- YTe₂, (100) thin film, around 11 angstroms thick, outermost tellurium swapped out for selenium: BEEF-vdW computed bandgap energy 0.00 eV